Simulation summary

According to rev-vdW-DF2, the reaction SiH3SiHSiH2* → SiH3SiH* + SiH2* on Co/Si-terminated CoSi2(110) (remark: not checked against measurements) has a surface reaction energy ΔE, each adsorbate in its own cell of -0.67 eV.

At the r2SCAN on r2SCAN+rVV10 geometries level, the reaction Sn-O + NH3 → Sn-NH2 + H-O of one molecule with one Sn-O bond in ZnSnO3 in non-crystalline form (at one typical 2.04 Å bond of the attacked SnO6 unit, leaving O shared by 2 Sn and 1 Zn, its other bonds at 127° and 128° to this one) (remark: the same calculation in r2SCAN+rVV10 missed its lab check on reaction energies; a learned potential made the glass; other bonds change too; the search is unsure in glasses with a metal; includes a lasting rearrangement of the glass) shows a ΔE_rxn (vs. free molecule + empty glass, negative = favourable) of 1.34 eV.

According to optB88-vdW//rev-vdW-DF2, CHCHCCHC* dissociating to CHCHCCC* + H* on Al/Cu-terminated η2-CuAl(001) (b < c < a) (remark: not checked against measurements) has a surface reaction energy ΔE, each adsorbate in its own cell of 0.29 eV.

According to PBE0-D3(BJ) on r2SCAN+rVV10 geometries, the reaction Si-H + HBr → Si-Br + H2 of one molecule with one Si-H bond in non-crystalline SiCN hydrogenated to 21 at.% H (cell formula Si46N32C26H28) (averaged over 3 representative bonds) (remark: the same calculation in r2SCAN+rVV10 missed its lab check on reaction energies; the glass is a bond-switching model; this glass's gap and easiest reactions may be those of defects; many such bonds gave no path) has an E(reacted glass) + E(gas-phase by-product) − E(pristine glass) − E(gas-phase reactant) of -0.81 eV.

According to r2SCAN+rVV10//rev-vdW-DF2, transfer of an H atom from adsorbed Mo((CH3)3CN)2(N(CH3)2)2 to the Mo(110) surface, giving Mo((CH3)3CN)2(CH3NCH2)(N(CH3)2)* + H*, with 24.0 B atoms per nm² already adsorbed (cell cross-section 1.75 nm^2) (remark: this method puts whole depositions too far uphill; the search may have missed a lower arrangement of the layer; the products may have a lower form, or attract) has a surface reaction energy ΔE, each adsorbate in its own cell of 0.01 eV.

According to RPBE//rev-vdW-DF2, the reaction HCOOH* → COOH* + H* on Ru(10-15) precovered with 1.8 (Cp) per nm² (1.69 nm² cell) (remark: not checked against measurements) has a surface reaction energy ΔE, each adsorbate in its own cell of -0.63 eV.

At the HSE06-D3(BJ)//r2SCAN+rVV10 level, the etch step (*Ge)GeBr3 + Br(g) → *Ge• + GeBr4(g) (Br• breaking the last Ge-Ge back bond; once the site has reacted with 2 HBr) on Ge(100)-(2×1), with one H on each dimer atom (1.28 nm² cell) (remark: not checked against measurements; its electronic state is in doubt; without the halogen atom's spin-orbit coupling) shows a reaction energy before product desorption, relative to the separated reactants of -1.29 eV.

At the r2SCAN+rVV10//rev-vdW-DF2 level, the reaction ZrCpCl3* → ZrCpCl2* + Cl* on Al-terminated D023-ZrAl3(110) (remark: this method puts whole depositions too far uphill) shows a surface reaction energy ΔE, each adsorbate in its own cell of -0.52 eV.

At the RPBE//rev-vdW-DF2 level, H2O2 decomposition (H2O2* → 2 OH*) on Ir(111) predosed with 1.9 EtCp per nm² (cell cross-section 1.61 nm^2) (remark: not checked against measurements) shows a surface reaction energy ΔE, each adsorbate in its own cell of -2.13 eV.

At the optB88-vdW//rev-vdW-DF2 level, the reaction SiH2Cl2* → SiHCl2* + H* on Si-terminated tetragonal WSi2(112) precovered with 4.8 CH3 per nm² (1.24 nm² cell) (remark: not checked against measurements; the surface itself rearranges; the layer rearranges into a higher form than its reference, and a lower one may exist) shows a surface reaction energy ΔE, each adsorbate in its own cell of -0.27 eV.

At the HSE06-D3(BJ)//r2SCAN+rVV10 level, the etch step ClF3(g) → ClF2 (on 3 Sr) + F (on 2 Sr) (ClF3 breaking its Cl-F bond) on bare SrO-terminated tetragonal SrTiO3(001) (1.21 nm^2 surface supercell) (remark: not checked against measurements) shows a ΔE_rxn (separated reactants → product) of -3.74 eV.

At the optB88-vdW//rev-vdW-DF2 level, the reaction Ru(C6H6)(chd)* → Ru(cyclo[CCHCHCHCHCH])(chd)* + H* on Al/Ru-terminated RuAl(110) (chd: 1,3-cyclohexadiene) (remark: this method puts whole depositions too far uphill; an adsorbate's ring lies on the surface, and has nearly left its metal) shows a surface reaction energy ΔE, each adsorbate in its own cell of -2.34 eV.

According to rev-vdW-DF2, the reaction HI* + O* → OH* + I* on Al-terminated Ni2Al3(10-11) (remark: not checked against measurements) has a surface reaction energy ΔE, each adsorbate in its own cell of -1.45 eV.

According to PBE0-D3(BJ) on r2SCAN+rVV10 geometries, the reaction Si-O + H2 → Si-H + H-O of one molecule with one Si-O bond in Al2SiO5 in non-crystalline form (averaged over 3 representative bonds) (remark: the same calculation in r2SCAN+rVV10 missed its lab check on reaction energies; a learned potential made the glass; the search is unsure in glasses with a metal; at some sites the attacked bond doesn't fully break) has a ΔE_rxn (vs. free molecule + empty glass, negative = favourable) of 1.43 eV.

At the optB88-vdW//rev-vdW-DF2 level, the dissociation of SiI3OCH3* into SiI2OCH3* and I* on the Si-terminated HfSi(210) surface (lattice parameters b < c < a) (remark: not checked against measurements; an adsorbate has partly split) shows a surface reaction energy ΔE, each adsorbate in its own cell of -0.89 eV.

According to rev-vdW-DF2//r2SCAN+rVV10, the reaction SiMe3(NMe2) → SiMe3* + NMe2* (dissociative adsorption) on bare Ti(0001) (1.19 nm² cell) (remark: not checked against measurements; its electronic state is in doubt; r2SCAN+rVV10's magnetism here may be an artefact) has a reaction energy ΔE, separated reactants → product of -2.18 eV and an energy of reaction from isolated reactants to product, at the best site identified of -2.12 eV.

At the RPBE//r2SCAN+rVV10 level, the etch step *OH + *OH → *O + H2O(g) (H2O forming from OH and a neighbouring OH; once the site has reacted with 2 HF) on IrO2(110) at zero adsorbate coverage (1.20 nm^2 surface supercell) (remark: not checked against measurements; its electronic state is in doubt; other bonds change too; the initial surface may have a lower form) shows a reaction energy with the products still adsorbed of 1.18 eV.

According to rev-vdW-DF2 on r2SCAN+rVV10 geometries, the reaction In-O + HCl → In-Cl + H-O of one molecule with one In-O bond in In2O3 in non-crystalline form (for one 2.21 Å bond chosen for a low-energy transition state, attacked In bonded to 5 O, leaving O bonded to 4 In at 91°, 97° and 155° to that bond) (remark: the same calculation in r2SCAN+rVV10 missed its lab check on reaction energies; a learned potential made the glass; other bonds change too; the search is unsure in glasses with a metal; the molecule falls apart with no barrier; includes a lasting rearrangement of the glass) has a ΔE_rxn (vs. free molecule + empty glass, negative = favourable) of 0.40 eV.

According to r2SCAN+rVV10, the reaction O-Zr(C5H5)(NMe2)2* + OH → O-Zr(C5H5)(NMe2)(OH)* + NMe2 (ligand's substitution by a radical; following O-H* + ZrCp(NMe2)3 → O-Zr(C5H5)(NMe2)2* + HNMe2; the grafted Zr is bonded to one O of the surface) on SiO2(101) surface (α-cristobalite) bearing 4.9 OH/nm² as single silanols (periodic surface cell, 1.63 nm²) (remark: not checked against measurements) has an overall reaction energy, from separated reactants to separated products of -1.69 eV.

At the rev-vdW-DF2 on r2SCAN+rVV10 geometries level, the reaction Y-O + NH3 → Y-NH2 + H-O of one molecule with one Y-O bond in Y2O3 in non-crystalline form (search over bonds of this kind, lowest result) (remark: the same calculation in r2SCAN+rVV10 missed its lab check on reaction energies; a learned potential made the glass; the search is unsure in glasses with a metal; includes a lasting rearrangement of the glass) shows a ΔE_rxn (vs. free molecule + empty glass, negative = favourable) of -0.38 eV.

At the rev-vdW-DF2 level, breakdown of NH2NH already adsorbed on nickel (111) into NH2* and NH* (remark: not checked against measurements) shows a surface reaction energy ΔE, each adsorbate in its own cell of -1.31 eV.

At the RPBE//rev-vdW-DF2 level, breakdown of CH3NC(CH3)(O)NCH3 already adsorbed on copper (111) into CH3NC(CH3)O* and CH3N* (remark: not checked against measurements) shows a surface reaction energy ΔE, each adsorbate in its own cell of -1.82 eV.

According to rev-vdW-DF2//r2SCAN+rVV10, the reaction HCl(g) → Cl* + H* (dissociative adsorption; Cl goes to the In adatom and H to the N rest atom) at an adatom and the nearest rest atom (bare In and bare N) on InN (000-1) surface, 2×2, In adatoms, otherwise adsorbate-free (periodic surface cell, 1.30 nm²) (remark: not checked against measurements) has a reaction energy ΔE, separated reactants → product of -3.42 eV.

At the HSE06-D3(BJ)//r2SCAN+rVV10 level, the reaction AsH3(g) → AsH2* + H* (dissociative adsorption; AsH2 goes to the Al rest atom and H to the Al adatom) at an adatom and the nearest rest atom (bare Al and bare Al) on otherwise bare AlN(0001) with a 2x2 array of Al adatoms (slab area 1.00 nm² per cell) (remark: not checked against measurements; one fragment hasn't reached its own site; other bonds change too) shows a product energy relative to the isolated reactants of -2.41 eV.